Calculations on Ga-site Zn impurity at the Lomer edge dislocation with P core in GaP (space group F-43m, No. 216) (Burgers vector 1/2⟨110⟩, line along ⟨110⟩, glide plane (001), core structure: 5/7 ring, one defect per 15.4 Å of line) with r²SCAN (remark: the crystal between the cell's cores is strongly sheared) yield a distance from Zn to its nearest atom (at the core, charge -1) of 2.40 Å, a Löwdin charge of Zn (at the core, charge -1) of 1.24 e, a distance of its best site from the core's centre (charge -1) of 3.5 Å and an excess Voronoi volume of its best site in the clean core (charge -1) of 18.0 %.